Calculated properties

* geversite (PtSb2), (111) surface, 7.5 Å film: r²SCAN (remark: doubtful: the cell's symmetry or starting geometry may have kept it from a lower structure) work function 4.65 eV
* W3MoS4Te4 in Pm, #6: r2SCAN+D3(BJ) (remark: doubtful) density of states within about 0.4 eV of the Fermi level 0.244 states/eV per atom
* L10 PdAu, Li(Pd), 1 in 16: PBEsol lattice constant a 2.822 Å, lattice constant c 3.933 Å, mean distance from the doped site to its 12 nearest neighbours 2.786 Å, change in volume per atom -0.388 %
* Sb2Te3 in R-3m, sheet, 2 layers: optB88-vdW electron affinity 4.52 eV
* LiGaS2(10-10) in P-3m1, #164, 15.3 Å film: PBE+D3(BJ) electron affinity 4.79 eV
* Ge3Bi3Sb2AsSe12, 2D sheet: HSE06 calculated band gap 0.33 eV
* rock-salt TiN(110) in Fm-3m, #225, 5.9 Å film: PBEsol work function 3.36 eV [measured: TiN (Fm-3m): work function 3.74 eV]
* WGe2 in I4/mmm, #139, B(i) (q = 0), 27-atom cell, W-rich: r2SCAN+rVV10 (remark: doubtful: it includes the strain energy of another functional's geometry) formation energy 3.81 eV
* Ta2VN3 in P-6, #174, Nb(Ta) (6-fold site), under -2.25% of biaxial strain in the (0001) plane, 25% Nb: LDA (remark: doubtful) density of states within about 0.4 eV of the Fermi level 0.196 states/eV per atom
* wurtzite MgO(10-10), 8.6 Å film: PBEsol mean distance to the nearest neighbour 1.921 Å, distance between the film's outermost nuclei 6.536 Å, shortest distance between two atoms 1.887 Å
* FeNiB2 in Pmc21, (010) surface, 7.8 Å film: PBE (remark: doubtful) density of states within about 0.2 eV of the Fermi level 0.789 states/eV per atom
* α-quartz SiO2(0001) in P3_221, #154, 12.7 Å film: PBE+D3(BJ) electron affinity 4.53 eV [measured: SiO2 (amorphous): electron affinity 0.9 eV (298 K)]